DFT results

Within transition-state theory on r2SCAN+rVV10 (no better than guessing on published processes), the initial uptake of bis(ethylcyclopentadienyl)ruthenium with no inhibitor on Co(0001), with a full layer of H in fcc hollows versus methylated amorphous SiO2 (a model of SiOCH), with 2.8 Si-CH3 and 1.4 OH per nm² (P_prec = 10 Pa) (remark: this method missed its lab check on sticking probabilities; first steps on ideal surfaces, not a film's selectivity; one patch of a glass that a learned potential made; the limits are for a further step that takes 1 s or no time; the slab may have a lower form; this approach missed its lab check on selectivity; uptake on H-covered Co may be too high; uptake on SiOCH may be too high) is found to have a lower limit of log10 of the uptake rate on H-covered Co over that on SiOCH (150 °C) of 2.5 and a upper limit of log10 of the uptake rate on H-covered Co over that on SiOCH (150 °C) of 6.5.